Simulation summary

r2SCAN gives GeO13Pb2Ta4 [P1] a volumetric mass density of 7.96 g cm⁻³, an energy relative to competing phases of 17 meV per atom and an E_coh of 6.49 eV atom⁻¹.

optB86b-vdW gives In3Te4 [R-3m] a volumetric mass density of 5.69 g cm⁻³, an energy relative to competing phases of 63 meV per atom and a density of states at the Fermi level of 0.61 per eV per atom.

r²SCAN+rVV10 predicts that Mg3HgPo4 [P-43m] has a volumetric mass density of 6.26 g cm⁻³, an energy relative to competing phases of 21 meV per atom and an E_coh of 2.54 eV atom⁻¹.

r2SCAN predicts that N3PtTi4 [P6_3/mmc] has a volumetric mass density of 8.03 g cm⁻³, an energy relative to competing phases of 32 meV per atom, an E_coh of 6.53 eV atom⁻¹ and a density of states at the Fermi level of 0.48 per eV per atom.

r2SCAN predicts that GeO6TeZn [P4_2nm] has a volumetric mass density of 6.41 g cm⁻³, an energy relative to competing phases of 10 meV per atom and an E_coh of 4.17 eV atom⁻¹.

r2SCAN predicts that AlB2-type B2Mn has a volumetric mass density of 5.38 g cm⁻³, an energy relative to competing phases of 3 meV per atom, an E_coh of 5.54 eV atom⁻¹ and a density of states at the Fermi level of 0.08 per eV per atom. In experiments on it, the density is 5.3 g/cm³ (hexagonal, 298 K).

HSE06 predicts that Al2Ca4Si3Te2Zn [R3m] has a volumetric mass density of 3.46 g cm⁻³ and an energy relative to competing phases of 45 meV per atom.

r²SCAN+U predicts that Fe2O5Ti [Cc] has a volumetric mass density of 4.73 g cm⁻³ and an energy relative to competing phases of 23 meV per atom. When Fe2O5Ti (pseudobrookite, Cmcm) is measured, the density is 4.39 g/cm³ (calculated from unit cell, X-ray).

r2SCAN gives Al4B2FeMo2 [Pmmn] a volumetric mass density of 5.78 g cm⁻³, an energy relative to competing phases of 7 meV per atom, an E_coh of 5.14 eV atom⁻¹ and a density of states at the Fermi level of 0.16 per eV per atom.

r²SCAN+rVV10 predicts that AgAu3K3 [Cmcm] has a volumetric mass density of 6.82 g cm⁻³, an energy relative to competing phases of 19 meV per atom, an E_coh of 2.68 eV atom⁻¹ and a density of states at the Fermi level of 0.25 per eV per atom.

r²SCAN+rVV10 gives HfPd2S6 [P-3m1] a volumetric mass density of 5.48 g cm⁻³, an energy relative to competing phases of 78 meV per atom and an E_coh of 4.54 eV atom⁻¹.

r²SCAN+rVV10 predicts that orthorhombic GeSe has a volumetric mass density of 5.37 g cm⁻³, an energy relative to competing phases of 25 meV per atom and an E_coh of 3.60 eV atom⁻¹. Experimentally, GeSe (Pnma) has a density of 5.6 g/cm³ (orthorhombic, 298 K) and a cohesive energy of 642 kJ/mol, or 3.33 eV per atom (heats of formation).

r²SCAN+rVV10 predicts that HgMo2O8Sm [P-1] has a volumetric mass density of 5.91 g cm⁻³.

r2SCAN predicts that ScTiN2 [Fd-3m] has a volumetric mass density of 4.87 g cm⁻³, an energy relative to competing phases of -2 meV per atom, an E_coh of 6.64 eV atom⁻¹ and a density of states at the Fermi level of 0.30 per eV per atom.

rev-vdW-DF2 predicts that ClISn [Pnma] has a volumetric mass density of 4.68 g cm⁻³ and an energy relative to competing phases of 37 meV per atom.

r2SCAN gives Al3Cu4Ga4Zn [P-43m] a volumetric mass density of 6.05 g cm⁻³, an energy relative to competing phases of 15 meV per atom, an E_coh of 3.40 eV atom⁻¹ and a density of states at the Fermi level of 0.26 per eV per atom.

rev-vdW-DF2 gives SrWON2 [P31] a volumetric mass density of 8.14 g cm⁻³ and an energy relative to competing phases of -11 meV per atom.

r²SCAN+rVV10 predicts that K2Cu4Si3Te9 [Im-3] has a volumetric mass density of 4.58 g cm⁻³, an energy relative to competing phases of 71 meV per atom and an E_coh of 3.34 eV atom⁻¹.

r²SCAN+rVV10 gives BiLi2SbSe4 [P2_1/m] a volumetric mass density of 5.31 g cm⁻³, an energy relative to competing phases of 29 meV per atom and an E_coh of 3.16 eV atom⁻¹.

vdW-DF3-opt2 gives TaS [P-6m2] a volumetric mass density of 11.56 g cm⁻³, an energy relative to competing phases of 181 meV per atom and a density of states at the Fermi level of 0.62 per eV per atom. When TaS (phase not stated) is measured, the density is 9.2 g/cm³.

rev-vdW-DF2 gives MoO3 [P-1] a volumetric mass density of 4.31 g cm⁻³ and an energy relative to competing phases of 20 meV per atom. Experiment gives MoO3 (Pnma) a density of 4.69 g/cm³ (298 K).

r²SCANh gives NbNdO4 [I4_1/amd] a volumetric mass density of 5.29 g cm⁻³ and an energy relative to competing phases of 96 meV per atom.

r2SCAN predicts that HfZrC [R-3m] has a volumetric mass density of 9.49 g cm⁻³, an energy relative to competing phases of 36 meV per atom, an E_coh of 7.31 eV atom⁻¹ and a density of states at the Fermi level of 0.43 per eV per atom.

revTPSS predicts that N3Re4Ti [P-6m2] has a volumetric mass density of 15.95 g cm⁻³ and a density of states at the Fermi level of 0.26 per eV per atom.

r2SCAN predicts that B6BeC [C2/m] has a volumetric mass density of 2.52 g cm⁻³, an energy relative to competing phases of -37 meV per atom and an E_coh of 6.26 eV atom⁻¹.

r²SCAN+U predicts that LiBeCr(PO4)2 [P3] has a volumetric mass density of 3.27 g cm⁻³ and an energy relative to competing phases of 71 meV per atom.

r2SCAN predicts that AlCu2GaS4 [I-4] has a volumetric mass density of 3.96 g cm⁻³, an energy relative to competing phases of 1 meV per atom and an E_coh of 4.09 eV atom⁻¹.

r²SCAN+rVV10 gives Ag2GeMgTe4 [I-42m] a volumetric mass density of 5.43 g cm⁻³, an energy relative to competing phases of 37 meV per atom and an E_coh of 3.06 eV atom⁻¹.

r²SCAN+U gives FOV [I4/m] a volumetric mass density of 3.52 g cm⁻³ and an energy relative to competing phases of 37 meV per atom. Experiment gives FOV (rutile, P42/mnm) a density of 4.46 g/cm³ (directly observed density).

r²SCAN+rVV10 predicts that LiPSr [P6_3/mmc] has a volumetric mass density of 3.16 g cm⁻³, an energy relative to competing phases of -72 meV per atom and an E_coh of 3.53 eV atom⁻¹.

PBEsol predicts that Ta3Se2 [I4/mmm] has a volumetric mass density of 12.16 g cm⁻³, an energy relative to competing phases of 34 meV per atom and a density of states at the Fermi level of 0.41 per eV per atom.

r²SCAN+rVV10 gives SbTe6Y3 [C2/m] a volumetric mass density of 5.52 g cm⁻³, an energy relative to competing phases of 37 meV per atom and an E_coh of 4.33 eV atom⁻¹.